{"formula": "thermal ALD of Pt on Pt(111) from PtF6, then HCOOH", "case": "doses: 10 Pa for 2 s then 100 Pa for 10 s, with 5 s purges", "xc": "a mean-field microkinetic model on r2SCAN+rVV10//rev-vdW-DF2 (worse than guessing on published processes)", "remark": "this model missed its lab check; etching; that may be false, as this functional puts deposition too far uphill", "net Pt growth per cycle (400 °C) [atoms/nm²]": -0.29}